{"compound": "Si(001)–SiO2 interface", "system": "Si atom (bonded to 3 O at 1.61 to 1.62 Å and 1 Si at 2.32 Å; 1.4 Å from the defect's centre; 5.1 Å into the amorphous SiO2 from the interface) at an O vacancy (charge 0; 5.3 Å into the amorphous SiO2 from the interface) in a stack", "method": "PBEsol ΔSCF on HSE06 geometries", "remark": "atoms' shifts narrowly missed their lab check; one small model of the interface; the frozen core made Si's shifts 12% too large in test molecules", "core-level Si 2p binding-energy shift (relative to the same atom without the defect) [eV]": -0.68, "initial-state part of the Si 2p shift (relative to the same atom without the defect) [eV]": -0.29, "final-state (screening) part of the Si 2p shift (relative to the same atom without the defect) [eV]": -0.39}
{"compound": "Si", "system": "C_Si–Te_Si, charge 0, atom: Si with 3 Si at 2.32 to 2.35 Å and 1 Te at 2.58 Å, 2.6 Å from the defect", "method": "HSE06 ΔSCF on r²SCAN geometries", "remark": "such values missed their lab check; one k-point can split like atoms by about 0.3 eV; the frozen core may make Si's shifts 10 to 20% too large", "core-level Si 2p binding-energy shift (relative to the perfect crystal) [eV]": 0.52}
{"compound": "SiO2 on Si3N4", "system": "Si atom (bonded to 3 N at 1.80 to 2.12 Å; 3.4 Å from the defect's centre; 6.3 Å into the amorphous Si3N4 from the interface) at an N vacancy (charge -2; spin moment 1 μB; 4.6 Å into the amorphous Si3N4 from the interface) in a stack", "method": "r²SCAN ΔSCF on HSE06 geometries", "remark": "atoms' shifts narrowly missed their lab check; one small model of the interface; the mean of any spin-split line; atoms move off their sites; the frozen core made Si's shifts 12% too large in test molecules", "core-level Si 2p binding-energy shift (relative to the same atom without the defect) [eV]": -2.64}
{"compound": "Si(001)–HfSiO4 interface", "system": "Si atom (bonded to 4 Si at 2.32 to 2.40 Å; 1.8 Å into the Si from the interface) in a stack", "method": "r²SCAN ΔSCF on HSE06 geometries", "remark": "atoms' shifts narrowly missed their lab check; one small model of the interface; the frozen core made Si's shifts 12% too large in test molecules", "core-level Si 2p binding-energy shift (relative to the mean line inside the Si) [eV]": -0.21}
{"compound": "SiO2 on the polar faces of 4H-SiC", "system": "Si atom (bonded to 4 C at 1.84 to 1.92 Å; bonded to the added C; 3.2 Å into the 4H-SiC from the interface at the Si face (0001) of 4H-SiC) at interstitial C (charge +1; spin moment 1 μB; 4.3 Å into the 4H-SiC from the interface at the Si face (0001) of 4H-SiC) in a stack", "method": "HSE06 ΔSCF", "remark": "atoms' shifts narrowly missed their lab check; one small model of the interface; the mean of any spin-split line; the frozen core made Si's shifts 12% too large in test molecules", "core-level Si 2p binding-energy shift (relative to the mean line inside the 4H-SiC without the defect) [eV]": 0.98}
{"compound": "β-Si3N4", "space_group": "P63/m", "system": "Se on N's site, charge +1, on the N site with 3 Si at 1.73 to 1.74 Å, atom: Si with 4 N at 1.68 to 2.13 Å and 1 Se at 2.31 Å, 2.3 Å from the defect", "method": "r²SCAN ΔSCF", "remark": "such values missed their lab check; the frozen core may make Si's shifts 10 to 20% too large", "core-level Si 2p binding-energy shift (relative to the perfect crystal) [eV]": 0.79, "initial-state part of the Si 2p shift (relative to the perfect crystal) [eV]": 1.07, "final-state (screening) part of the Si 2p shift (relative to the perfect crystal) [eV]": -0.28}
{"compound": "4H-SiC", "system": "H_i defect, 4H polytype, charge -1, atom: Si with 1 H at 1.79 Å and 4 C at 1.89 to 1.96 Å, 1.8 Å from the defect", "method": "r²SCAN ΔSCF", "remark": "such values missed their lab check; the frozen core may make Si's shifts 10 to 20% too large", "core-level Si 2p binding-energy shift (relative to the same site in the perfect crystal) [eV]": -0.50, "core-level Si 2p binding-energy shift (relative to the mean over Si's sites in the perfect crystal) [eV]": -0.49, "initial-state part of the Si 2p shift (relative to the same site in the perfect crystal) [eV]": -0.44, "final-state (screening) part of the Si 2p shift (relative to the same site in the perfect crystal) [eV]": -0.06}
{"compound": "monoclinic HfO2(001) on amorphous SiO2", "system": "Si atom (bonded to 4 O at 1.57 to 1.83 Å; 3.2 Å from the defect's centre; 1.8 Å into the amorphous SiO2 from the interface) at an O vacancy (charge +2; 0.5 Å into the monoclinic HfO2 from the interface) in a stack", "method": "r²SCAN ΔSCF on HSE06 geometries", "remark": "atoms' shifts narrowly missed their lab check; one small model of the interface; atoms move off their sites; the frozen core made Si's shifts 12% too large in test molecules", "core-level Si 2p binding-energy shift (relative to the mean line inside the amorphous SiO2 without the defect) [eV]": 0.99}